First-principles data

Cs5Au2Po (#140) by r²SCAN -> N_5d(EF) of Au in states/(eV·Au atom) 0.010, N_6p(EF) of Po in states/(eV·Po atom) 0.24
CoGe2 (cobalt digermanide) (#58) by r²SCAN -> CIELAB lightness L* 77, colour parameter a* -1, b* -1, C* 1